DFT results

DFT (r2SCAN) run on amorphous ternary oxide containing gallium and zinc in a mole ratio of 1 to 1, O atom (bonded to 1 Ga and 2 Zn; 2.77 Å from the defect) at an O vacancy (charge +2; the missing O was bonded to 2 Ga and 2 Zn; nearest metals Ga at 1.8 Å, Ga at 2.4 Å, Zn at 2.5 Å, Zn at 2.8 Å and Zn at 2.8 Å) (remark: such values missed their lab check; a learned potential made the glass; includes a lasting rearrangement of the glass) finished: ¹⁷O QCC (C_Q) = 5.23 MHz, quadrupole asymmetry parameter η = 0.65